Computed values

When MgSn₂O₅ (#36) is calculated with r2SCAN+rVV10, the calculated max. energy gap near E_F is 2.679 eV and the calculated gap between the highest occupied and lowest unoccupied levels is 2.679 eV.
We ran HSE on the point defect V_{Mg}⁰ (site 3 of 3) in Mg₃Cd₂Zn₃O₈ (#6) (32-atom host supercell) and found that its calculated max. energy gap near E_F is 0.863 eV, its calculated gap between the highest occupied and lowest unoccupied levels is 0.749 eV, its net spin magnetic moment per cell is 2 μ_B and its maximum local spin moment is 0.615 μ_B.
When MnCrCo2Ge2 (C2/m) is calculated with r²SCAN, the average DOS within approximately ±0.4 eV of the Fermi level is 0.529 states/eV per atom, the spin polarization near the Fermi level is 13.98 %, the maximum local spin moment is 3.567 μ_B and the E_mix (ref. MnCoGe and CrCoGe, both P63/mmc) is 0.447 meV/atom.
We ran SOGGA on a (001) film of TiPdP (about 11 Å thick (on the ordered crystal's own axes), with V for the outermost Ti) and found that its magnetic moment is 0.23 μB per atom.
We ran HSE on W2MnB2 (P4/mbm) (remark: not the ground state) and found that its average DOS within approximately ±0.4 eV of the Fermi level is 0.234 states/eV per atom, its spin polarization near the Fermi level is 27.50 % and its maximum local spin moment is 3.383 μ_B.
We ran r2SCAN+SOC on the point defect V_{Ge}⁰ (next to 1 Ge and 4 Ru) in La₂Ru₃RhGe₄ (#115) (30-atom host supercell) and found that its average DOS within approximately ±0.4 eV of the Fermi level is 0.547 states/eV per atom.
When the point defect Cl_{F} in elpasolite-type K₂LiFeF₆ (substitution level 1/24) is calculated with HSE, the substitution energy E_sub is 2.63 eV.
We ran GGA-PBEsol on Rb2Na3Br5 (C2/m) and found that its conduction-band effective mass is 0.34 m0.
When a (100) film of Rh2Ge (about 11 Å thick, with Au for the outermost Rh) is calculated with optB86b-vdW, the average DOS within approximately ±0.2 eV of the Fermi level is 0.734 states/eV per atom.
We ran GGA-PBEsol on Ga₂AlN₂As(100) (#44) (3.4 Å thick film) and found that its surface energy σ is 0.69 J/m2.
When a sheet of Ag2RuBr6 (R-3) (2 layers) is calculated with BEEF-vdW, the maximum local spin moment is 1.225 μ_B.
When Ta₈Ru(110) (#139) (20.7 Å thick film) is calculated with GGA-PBEsol, the surface energy σ is 2.79 J/m2.
We ran r²SCAN on Rb₉BaCu₂Sb₄ (#1) (intermediate pair) (remark: doubtful: it includes the strain energy of another functional's geometry) and found that its defect–defect interaction energy (negative if attractive) is -0.837 eV.
We ran GGA-PBEsol on Hf₅VRu₄(101) (#123) (12.6 Å thick film) (remark: not the ground state; doubtful) and found that its average DOS within approximately ±0.2 eV of the Fermi level is 0.638 states/eV per atom.
When the point defect V_{Al}⁰ (next to 6 Al, 6 Ni and 2 Pt) in PtNi₃Al₄ (#139) (32-atom host supercell) is calculated with r²SCAN, the average outward relaxation of the first-neighbor shell around the defect is -0.021 Å and the maximum host-atom displacement Δr_max is 0.087 Å.
When SrAsO₃ (#12) is calculated with HSE12s, the calculated band gap E_g is 1.54 eV.
When the point defect V_{Ta}⁰ (next to 2 C and 1 N) in Ta₄CN (#12) (supercell size: 36 atoms, reference: pure elements) is calculated with GGA-PBEsol, the energy of formation is 4.06 eV.
We ran PBEsol+DMFT on cobalt (#225) and found that its maximum dynamically screened moment of a d shell in the paramagnetic state is 0.613 μ_B and its largest instantaneous d-shell moment m_inst is 1.577 μ_B.
When a neutral Rh vacancy (next to 8 Ir and 4 Rh) in Ir5Rh3 (Cmmm) (32-atom cell, Ir-rich) is calculated with GGA-PBEsol, the energy of formation is 1.97 eV.
When the point defect Zr_{Ti} (next to 12 Co, 2 Ta and 2 Ti) in Ti₃TaCo₈ (#115) (substitution level 1/6) is calculated with GGA-PBEsol (remark: doubtful), the net spin magnetic moment per cell is 1.657 μ_B.
We ran HSE on Hf substituting for Ti in K2TiO3 (Cmcm) (1 in 6) (remark: doubtful: two programs disagree under PBEsol) and found that its substitution energy E_sub is -0.11 eV.
We ran HISS on RbKC₂(010) (#62) (8.6 Å thick film) (remark: doubtful: it includes the strain energy of another functional's geometry) and found that its surface energy σ is 0.26 J/m2.
We ran GGA-PBEsol on a (10-10) thin film of Zr₆PdSe₂ (roughly 13 angstroms thick, using the ordered phase's crystallographic axes) and found that its average DOS within approximately ±0.2 eV of the Fermi level is 1.006 states/eV per atom.
We ran LDA on TiMoAuAl (#47) and found that its average DOS within approximately ±0.4 eV of the Fermi level is 0.656 states/eV per atom.